compound & space group & case & theory & result \\
\hline
B$_{2}$Ru$_{3}$Tb & P6/mmm & oxygen-for-boron substitution (O$_{\mathrm{B}}$), 16.7% O & GGA-PBEsol & DOS within ~0.4 eV of E$_{F}$ 1.383 states/eV per atom; spin polarisation near the Fermi level -55.99 %; M$_{tot}$ per cell 18.35 μB; maximum spin magnetic moment on a single atom 5.936 μB \\
tetragonal Y$_{2}$NbIr$_{4}$Si$_{3}$ & P$\bar{4}$m2, no. 115 & substitutional As impurity at the Si site (5-fold site), 1 in every 12 substituted & HSE06 & DOS within ~0.4 eV of E$_{F}$ 0.433 states/eV per atom \\